First-principles data

## cubic Y$_{2}$O$_{3}$, Al-Zr pair (Al$_\text{Y}$–Zr$_\text{Y}$), charge 0, spin 1/2, on the Y site with 6 O at a mean 2.28 Å and the Y site with 6 O at a mean 2.28 Å, about C1 symmetry, nucleus: Y with 6 O at 2.24 to 2.39 Å, 3.84 Å from the atom with the most spin
DFT-HSE06 results
remark: hardly checked against measurements for such a metal; the orbital term is left out, and may be large; the isotropic part lacks core polarization
yttrium-89 principal hyperfine coupling closest to zero: -15.4 MHz
intermediate-magnitude principal component of A(⁸⁹Y): -16.4 MHz
largest-magnitude principal component of A(⁸⁹Y): -22.7 MHz